| Crystal | Space group | Functional | Remark | Result |
|---|---|---|---|---|
| orthorhombic Ca1 O8 Sb2 V1 | #65 | r²SCAN+U shifted to the HSE06 gap | - | theoretical absorption edge offset above E_g 1.39 eV; direct absorption onset at α = 10 μm⁻¹ 3.94 eV; absorption coefficient at 589 nm from direct transitions 0.00 per μm; ideal solar cell efficiency η (thickness L = 0.5 μm, direct absorption) 2.1 % |
| monoclinic Cl6 Na1 Te1 | #12 | r²SCAN+rVV10 shifted to the HSE06 gap | - | theoretical absorption edge offset above E_g 0.08 eV; direct absorption onset at α = 10 μm⁻¹ 0.97 eV; absorption coefficient at 589 nm from direct transitions 6.2 per μm; ideal solar cell efficiency η (thickness L = 0.5 μm, direct absorption) 15.6 % |
| tetragonal platinum selenide PtSe | #131 | r²SCAN shifted to the HSE06 gap | - | theoretical absorption edge offset above E_g 0.99 eV; absorption coefficient at 589 nm from direct transitions 4.1 per μm |
| tetragonal C₁₆H₂₀Fe₄MoN₄O₂₀ | #121 | r²SCAN+rVV10 shifted to the HSE06 gap | - | theoretical absorption edge offset above E_g 0.00 eV; direct absorption onset at α = 10 μm⁻¹ 0.46 eV; absorption coefficient at 589 nm from direct transitions 0.34 per μm; ideal solar cell efficiency η (thickness L = 0.5 μm, direct absorption) 2.6 % |
| triclinic Cl8 H2 K1 Mn1 | #2 | r²SCAN+U+rVV10 shifted to the HSE06 gap | - | theoretical absorption edge offset above E_g 0.10 eV; direct absorption onset at α = 10 μm⁻¹ 1.55 eV; absorption coefficient at 589 nm from direct transitions 11 per μm; ideal solar cell efficiency η (thickness L = 0.5 μm, direct absorption) 30.4 % |
| orthorhombic sodium gold phosphide Na₂AuP | #63 | r²SCAN shifted to the HSE06 gap | - | theoretical absorption edge offset above E_g 0.27 eV; absorption coefficient at 589 nm from direct transitions 27 per μm |
| monoclinic barium scandium uranium oxide Ba₄ScU₃O₁₂ | #12 | r²SCAN+U shifted to the HSE06 gap | - | theoretical absorption edge offset above E_g 0.33 eV; absorption coefficient at 589 nm from direct transitions 3.1 per μm; ideal solar cell efficiency η (thickness L = 0.5 μm, direct absorption) 18.0 % |
| triclinic C₁₄H₁₀N₂O₄PtS₄ | #2 | r²SCAN+rVV10 shifted to the HSE06 gap | - | theoretical absorption edge offset above E_g 0.07 eV; absorption coefficient at 589 nm from direct transitions 5.6 per μm |
| Ca5P3 | I4/mcm | r²SCAN+rVV10 shifted to the HSE06 gap | - | theoretical absorption edge offset above E_g 0.29 eV; direct absorption onset at α = 10 μm⁻¹ 1.50 eV; absorption coefficient at 589 nm from direct transitions 17 per μm; ideal solar cell efficiency η (thickness L = 0.5 μm, direct absorption) 24.5 % |
| Rb3BiF7 | Cm | r²SCAN shifted to the HSE06 gap | - | theoretical absorption edge offset above E_g 0.09 eV; direct absorption onset at α = 10 μm⁻¹ 1.50 eV; absorption coefficient at 589 nm from direct transitions 0.00 per μm; ideal solar cell efficiency η (thickness L = 0.5 μm, direct absorption) 4.5 % |
| Cs8I3Br4 | C2/m | r²SCAN+rVV10 shifted to the HSE06 gap | - | theoretical absorption edge offset above E_g 0.20 eV; direct absorption onset at α = 10 μm⁻¹ 0.81 eV; absorption coefficient at 589 nm from direct transitions 3.5 per μm; ideal solar cell efficiency η (thickness L = 0.5 μm, direct absorption) 9.4 % |
| monoclinic cesium gold protactinium telluride Cs₂Au₂PaTe₄ | #12 | r²SCAN+rVV10 shifted to the HSE06 gap | - | theoretical absorption edge offset above E_g 0.29 eV; absorption coefficient at 589 nm from direct transitions 0.31 per μm |
| RbTeF6 | R-3m | r²SCAN shifted to the HSE06 gap | - | theoretical absorption edge offset above E_g 0.02 eV; direct absorption onset at α = 10 μm⁻¹ 1.76 eV; absorption coefficient at 589 nm from direct transitions 0.060 per μm; ideal solar cell efficiency η (thickness L = 0.5 μm, direct absorption) 11.8 % |
| monoclinic rubidium technetium sulfide Rb₂TcS₃ | #12 | r²SCAN+rVV10 shifted to the HSE06 gap | - | theoretical absorption edge offset above E_g 0.04 eV; direct absorption onset at α = 10 μm⁻¹ 1.05 eV; absorption coefficient at 589 nm from direct transitions 5.7 per μm; ideal solar cell efficiency η (thickness L = 0.5 μm, direct absorption) 29.5 % |
| Cs2Sc2UTe6 | C2/m | r²SCAN+rVV10 shifted to the HSE06 gap | - | theoretical absorption edge offset above E_g 0.13 eV; direct absorption onset at α = 10 μm⁻¹ 2.64 eV; absorption coefficient at 589 nm from direct transitions 0.89 per μm; ideal solar cell efficiency η (thickness L = 0.5 μm, direct absorption) 19.4 % |
| Rb2RhS2 | Immm | r²SCAN+rVV10 shifted to the HSE06 gap | - | theoretical absorption edge offset above E_g 0.07 eV |
| tetragonal barium praseodymium iron sulfide BaPr₂FeS₅ | #140 | r²SCAN shifted to the HSE06 gap | 4f levels left out | theoretical absorption edge offset above E_g 0.12 eV; direct absorption onset at α = 10 μm⁻¹ 1.78 eV; absorption coefficient at 589 nm from direct transitions 48 per μm; ideal solar cell efficiency η (thickness L = 0.5 μm, direct absorption) 25.6 % |
| Fr2CuF8 | I4/mmm | r²SCAN shifted to the HSE06 gap | - | theoretical absorption edge offset above E_g 0.76 eV; direct absorption onset at α = 10 μm⁻¹ 3.07 eV; absorption coefficient at 589 nm from direct transitions 0.00 per μm; ideal solar cell efficiency η (thickness L = 0.5 μm, direct absorption) 3.5 % |
| AgIBr2 | C2/m | r²SCAN+rVV10 shifted to the HSE06 gap | - | theoretical absorption edge offset above E_g 0.33 eV; absorption coefficient at 589 nm from direct transitions 3.5 per μm |
| C14H14CdCl2N2O | P-1 | r²SCAN+rVV10 shifted to the HSE06 gap | - | theoretical absorption edge offset above E_g 0.14 eV |
| SrRhIrO6 | P312 | r²SCAN shifted to the HSE06 gap | - | theoretical absorption edge offset above E_g 0.00 eV; direct absorption onset at α = 10 μm⁻¹ 1.04 eV; absorption coefficient at 589 nm from direct transitions 47 per μm; ideal solar cell efficiency η (thickness L = 0.5 μm, direct absorption) 31.6 % |
| monoclinic lead titanate | #11 | r²SCAN+rVV10 shifted to the HSE06 gap | - | theoretical absorption edge offset above E_g 0.69 eV; ideal solar cell efficiency η (thickness L = 0.5 μm, direct absorption) 0.0 % |
| monoclinic potassium bromide K₆Br₅ | #12 | r²SCAN+rVV10 shifted to the HSE06 gap | - | theoretical absorption edge offset above E_g 0.22 eV; direct absorption onset at α = 10 μm⁻¹ 1.04 eV; absorption coefficient at 589 nm from direct transitions 25 per μm; ideal solar cell efficiency η (thickness L = 0.5 μm, direct absorption) 12.5 % |
| triclinic zinc osmium chloride Zn₂OsCl₈ | #2 | r²SCAN+rVV10 shifted to the HSE06 gap | - | theoretical absorption edge offset above E_g 0.02 eV; direct absorption onset at α = 10 μm⁻¹ 1.74 eV; absorption coefficient at 589 nm from direct transitions 0.31 per μm; ideal solar cell efficiency η (thickness L = 0.5 μm, direct absorption) 22.7 % |
| CsF2 | I4/mmm | r²SCAN shifted to the HSE06 gap | - | theoretical absorption edge offset above E_g 0.08 eV |
| monoclinic rubidium uranium oxide Rb₅UO₆ | #12 | r²SCAN shifted to the HSE06 gap | - | theoretical absorption edge offset above E_g 0.01 eV; direct absorption onset at α = 10 μm⁻¹ 1.27 eV; absorption coefficient at 589 nm from direct transitions 0.017 per μm; ideal solar cell efficiency η (thickness L = 0.5 μm, direct absorption) 20.2 % |
| triclinic cesium lithium copper bromide CsLiCuBr₄ | #2 | r²SCAN+rVV10 shifted to the HSE06 gap | - | theoretical absorption edge offset above E_g 0.03 eV; direct absorption onset at α = 10 μm⁻¹ 2.20 eV; absorption coefficient at 589 nm from direct transitions 1.0 per μm; ideal solar cell efficiency η (thickness L = 0.5 μm, direct absorption) 20.1 % |
| Na4AgAuAs2 | C2/m | r²SCAN shifted to the HSE06 gap | - | theoretical absorption edge offset above E_g 0.25 eV; absorption coefficient at 589 nm from direct transitions 25 per μm |
| tetragonal cerium oxychloride | #129 | r²SCAN+U shifted to the HSE06 gap | - | theoretical absorption edge offset above E_g 0.59 eV; ideal solar cell efficiency η (thickness L = 0.5 μm, direct absorption) 0.4 % |